Calculated properties

Crystal, System, Functional, Remark, Result
"bare NiAl(110) following bromine adsorption, 4.3 × 10¹⁴ cm⁻² Br added", "reaction Br(g) → Br(surface), 0.92 nm² supercell", RPBE//r2SCAN+rVV10, r2SCAN+rVV10 missed its lab check, average reaction energy from zero to this coverage -2.35 eV
the gas-phase reaction Si(NMe2)3(OMe) → SiH(NMe2)3 + HCHO, -, PBE0-D3(BJ), -, absolute value of the TS imaginary frequency 378 cm-1; transition-state C-H bond length (bond being broken) 1.356 Å; transition-state Si-O bond length (bond being broken) 2.332 Å; Si···H separation in the TS structure for the nascent bond 1.642 Å
"bare AlN(10-10) following fluorine adsorption, 13.0 × 10¹⁴ cm⁻² F added", "reaction F(g) → F(surface), 0.93 nm² supercell", r2SCAN+rVV10, "not checked against measurements; a rebuilt layer, which a real surface needn't reach; not fully relaxed", average reaction energy from zero to this coverage -4.94 eV
BC_ad → B_ad + Cad on iridium (211), -, rev-vdW-DF2, this method missed its lab check, activation energy from the adsorbed reactant 0.83 eV
gaseous RuCl3, name: ruthenium trichloride, r2SCAN-D4//ωB97X-D3(BJ), -, electronic spin-state splitting E_doublet − E_quartet 0.54 eV; electronic energy of the S = 5/2 state relative to the S = 3/2 state 0.32 eV
amorphous In-Ga-Zn oxide (In:Ga:Zn = 1:1:2), "Ga atom (neighbours O at 1.81, 1.83 and 1.87 Å; nearest metal Zn at 2.77 Å; 1.87 Å from the defect) with the most spin in its sphere at an O vacancy (charge +1; the missing O was bonded to 1 In, 1 Ga and 2 Zn; nearest metals Ga at 1.9 Å, Zn at 1.9 Å, In at 2.1 Å, Zn at 2.4 Å and In at 3.3 Å)", LAK on r2SCAN geometries, not checked against measurements; a learned potential made the glass; it may ionize in a larger cell; the isotropic part lacks core polarization; this form is never the stable one in HSE06, ⁶⁹Ga isotropic hyperfine coupling constant 1036 MHz; principal ⁶⁹Ga hyperfine coupling constant of smallest magnitude 976 MHz; ⁶⁹Ga hyperfine tensor eigenvalue of second-largest magnitude 979 MHz; largest-magnitude principal component of the gallium-69 hyperfine interaction 1153 MHz
a single Co adatom on Au(111), -, r2SCAN+rVV10, this method missed its lab check on barriers, hopping diffusion barrier E_hop along the lowest-barrier direction 0.101 eV
F⁻ + Si(CF₃)⁺ (rearranged) ion-pair channel of gas-phase Si(CF₃)F under electron impact, -, PBE0-D3(BJ)//ωB97X-D3(BJ), not checked against measurements, minimum energy thermochemically required for the reaction at 0 K 9.61 eV